Simulation summary

| Compound | Space group | Case | Theory | Remark | ΔE vs. lowest-energy terrace site [eV] |
|---|---|---|---|---|---|
| Ru | P63/mmc | atomic hydrogen adsorbed on the (0001) surface, unreconstructed, with the A step (close-packed, with a square microfacet), on the vicinal (01-19) surface with terraces 10.5 Å wide on average, between A and B steps in turn, one H per 8.1 Å of step, with H at the step, in an fcc hollow, bonded to 1 Ru of the step's edge and 2 Ru of the terrace | DFT (PBEsol) | not checked against measurements | 0.06 |
| Cu | Fm-3m | atomic hydrogen adsorbed on the (100) surface, unreconstructed, with the step along [011], on the vicinal (9 -1 1) surface with terraces 11.4 Å wide, one H per 7.6 Å of step, with H at the step, bonded to 2 Cu of the step's edge and 2 Cu of the terrace | r2SCAN+rVV10 on rescaled PBEsol geometries | not checked against measurements | 0.07 |